the gas-phase dissociative electron attachment e⁻ + RuFCl3 → RuFCl2⁻ + Cl was studied in ωB97M-V//ωB97X-D3(BJ) (remark: not checked against measurements; a ground state's spin is unsure), where its thermodynamic threshold energy at 0 K equals -1.31 eV. the reaction SiCl2BrI(g) + e⁻ → SiCl2I⁺(g) + Br⁻(g) + e⁻ was studied in CCSD(T)//ωB97X-D3(BJ) (remark: not checked against measurements), where its thermodynamic threshold energy at 0 K equals 8.09 eV.